rev-vdW-DF2 predicts that the band of the Si-O stretch of O bonded to La and Si (the higher in wavenumber of 2 such; one mode per cell) at the reacting site before the step La-O-H* + HfCl4 → La-O-HfCl3* + HCl (earlier: LaCp3 binds at O-H and loses Cp as CpH, then H2O replaces the grafted group's Cp with OH, releasing CpH (twice)) on hydroxylated α-cristobalite SiO2(101) (single silanols, 4.9 OH/nm²) (A_cell = 1.6 nm²) (remark: other bonds also changed, which the equation doesn't show) has a mean length of the stretching bonds of 1.590 Å.
rev-vdW-DF2 gives the band of the Si-Cl stretch of Cl bonded to Si (2 modes per cell) at the reacting site after the step SiH2Cl2(g) → SiH2Cl* + Cl* (at two bonded surface atoms (bare Si and bare Ge)) on H-terminated Si(110) (apart from the reaction site) (A_cell = 1.3 nm²) (remark: the product may have lower forms) a mean length of the stretching bonds of 2.090 Å.
DFT (PBEsol) gives the band of the N-C stretch of CH2 bonded to C and N (2 modes per cell) at the reacting site after the step Hf(NEtMe)4 → Hf(NEtMe)3* + NEtMe* on p(2×2) buckled-dimer reconstruction of clean Ge(100) (A_cell = 1.3 nm²) (remark: another conformer than in r2SCAN+rVV10; the product may have lower forms) a mean length of the stretching bonds of 1.484 Å.
DFT (PBEsol) predicts that the band of the antisymmetric Hf-O stretch of OH bonded to two Hf (one mode per cell) at the reacting site after the step O-H* + HfI4 → O-HfI3* + HI on hydroxylated monoclinic HfO2(-111), with 2.3 terminal OH and 2.3 bridging OH per nm² (1.3 nm² cell) (remark: the product may have lower forms) has a mean length of the stretching bonds of 2.095 Å.